Simulation summary

Sc2TaRh9 (P4/mmm) was studied in PBEsol, where its DOS within ~0.4 eV of EF equals 0.904 states/eV per atom.

Sr₄CdInAg₈Ga₆ (I4̄2m, No. 121) was studied in OFR2, where its DOS within ~0.4 eV of EF equals 0.520 states/eV per atom.

Within TASK, a neutral La vacancy in Ba2La4As3N2 (I4/mmm) (33-atom cell) is found to have a DOS within ~0.4 eV of EF of 0.006 states/eV per atom.

Within HSE12, a neutral germanium vacancy defect (site 1 of 3) in Sr₂PtNi₃Ge₄ (P4̄m2, No. 115) (30-atom supercell) is found to have a DOS within ~0.4 eV of EF of 0.425 states/eV per atom.

Within r2SCAN, a neutral titanium vacancy defect (site 1 of 2) in ScTi₂VO₆ (R3, No. 146) (40-atom supercell) is found to have a DOS within ~0.4 eV of EF of 0.218 states/eV per atom, a spin polarization near EF of 50.21 %, a total spin moment ms of the cell of 12 Bohr magnetons and a maximum local spin moment of 2.095 Bohr magnetons.

TiW₇ (Im3̄m, No. 229) was studied in HSE06, where its DOS within ~0.4 eV of EF equals 0.359 states/eV per atom.

Within HISS, BaSrPt₈B₂ (P6/mmm, No. 191) is found to have a DOS within ~0.4 eV of EF of 0.314 states/eV per atom.

Within PBEsol, a neutral nitrogen vacancy defect in Mn₃AgN (P4̄m2, No. 115) (30-atom supercell) is found to have a DOS within ~0.4 eV of EF of 0.878 states/eV per atom, a total spin moment ms of the cell of 0.003 Bohr magnetons and a maximum local spin moment of 2.887 Bohr magnetons.

Within HISS, Pt2Al (Pnma) is found to have a DOS within ~0.4 eV of EF of 0.267 states/eV per atom.

Within r2SCAN, ZrAgInSn (Pmmm, No. 47) is found to have a DOS within ~0.4 eV of EF of 0.364 states/eV per atom and a formation energy referenced to the P4/mmm phases of ZrAgIn₂ and ZrAgSn₂ of -21.43 meV/atom.

A neutral Ru-on-Hf antisite in Sc2HfRu3 (P-3m1) (36-atom cell) was studied in HSE06, where its DOS within ~0.4 eV of EF equals 0.430 states/eV per atom.

Within OFR2, TaRuCu2 (I4/mmm) is found to have a DOS within ~0.4 eV of EF of 0.379 states/eV per atom.

Pb substituting for Mo in Zr6MoAg (C2/m) (1 in 4) was studied in PBEsol, where its DOS within ~0.4 eV of EF equals 1.040 states/eV per atom.

Within LAK, Re substituting for W in UWC2 (Pnma) (25% Re) is found to have a DOS within ~0.4 eV of EF of 1.012 states/eV per atom.

Within PBEsol, a neutral gallium vacancy defect in Y₂Ir₃Ga (R3̄m, No. 166) (24-atom supercell) (remark: doubtful: the average over energy may be far from the value at the Fermi level itself, and can even change the other way) is found to have a DOS within ~0.4 eV of EF of 0.697 states/eV per atom.

A neutral Pt-on-Ta antisite in Ta2PtAl3 (R-3m) (24-atom cell) was studied in vdW-DF3-opt1, where its DOS within ~0.4 eV of EF equals 0.446 states/eV per atom.

Within HSE06, a nickel atom occupying a cobalt lattice site in NbIrCo₄ (F4̄3m, No. 216) (1 of 16 replaced) (remark: doubtful: the run may have ended in a false, metastable or unconverged electronic or spin state) is found to have a DOS within ~0.4 eV of EF of 0.304 states/eV per atom and a spin polarization near EF of -50.28 %.

Within LDA, a neutral aluminum-on-molybdenum antisite in TiMoAl₆ (P4/mmm, No. 123) (32-atom supercell) is found to have a DOS within ~0.4 eV of EF of 0.373 states/eV per atom.

A neutral gallium-on-hafnium antisite (site 1 of 2) in Hf₄GaAsN₂ (P6̄m2, No. 187) (32-atom supercell) was studied in PBEsol, where its DOS within ~0.4 eV of EF equals 0.339 states/eV per atom.

Within HSE06, Na substituting for Ti in Ti2AlN (P63/mmc) (1 in 16) is found to have a DOS within ~0.4 eV of EF of 0.312 states/eV per atom.

A zinc atom occupying a germanium lattice site (site 1 of 3) in La₂Cu₄Ge₃As (P4mm, No. 99) (1 of 9 replaced) was studied in HSE06, where its DOS within ~0.4 eV of EF equals 0.226 states/eV per atom.

Within HSE03, TaV₂W₃ (P4/mmm, No. 123) is found to have a DOS within ~0.4 eV of EF of 0.733 states/eV per atom.

Within HSE06+D3(BJ), a neutral selenium vacancy defect (site 5 of 8) in TaTi₂SnSe₈ (P3m1, No. 156) (36-atom supercell) is found to have a DOS within ~0.4 eV of EF of 0.217 states/eV per atom.

Within rVV10, a neutral S vacancy (site 5 of 6) in Sn2S3Te (P3m1) (48-atom cell) is found to have a DOS within ~0.4 eV of EF of 0.335 states/eV per atom.

A neutral silver-on-magnesium antisite (next to 4 Ag, 7 Mg and 3 Rh) in Mg₆RhAg₂ (P3̄m1, No. 164) (36-atom supercell) was studied in PBEsol, where its DOS within ~0.4 eV of EF equals 0.365 states/eV per atom.

An arsenic atom occupying a tin lattice site in Ba₅In₂Sn (Fmmm, No. 69) (1 of 4 replaced) was studied in PBEsol, where its DOS within ~0.4 eV of EF equals 1.033 states/eV per atom.

Within r2SCAN+D3(BJ)-ATM+SOC, a zirconium atom occupying a copper lattice site in L21 TiCu₂Al (1 of 16 replaced) is found to have a DOS within ~0.4 eV of EF of 0.502 states/eV per atom.

An indium atom occupying a hafnium lattice site in HfTiTe₄ (P2/m, No. 10) (1 of 4 replaced) was studied in optB88-vdW, where its DOS within ~0.4 eV of EF equals 0.452 states/eV per atom.

Within HSE06, a neutral titanium vacancy defect (site 4 of 4) in HfTi₉Ge₆ (P312, No. 149) (32-atom supercell) is found to have a DOS within ~0.4 eV of EF of 0.444 states/eV per atom.

Within HSE06, ZrNi₈Zn₃ (P3m1, No. 156) is found to have a DOS within ~0.4 eV of EF of 0.552 states/eV per atom.

An iridium atom occupying a tungsten lattice site in D019 WCo₃ (P6₃/mmc, No. 194) (1 of 6 replaced) was studied in HSE12s (remark: doubtful: the cell isn't fully relaxed), where its DOS within ~0.4 eV of EF equals 0.397 states/eV per atom, its spin polarization near EF equals -2.58 %, its total spin moment ms of the cell equals 42.61 Bohr magnetons and its maximum local spin moment equals 2.542 Bohr magnetons.

CdCuSi₂P₄ (I4̄, No. 82) was studied in WC, where its DOS within ~0.4 eV of EF equals 0.457 states/eV per atom.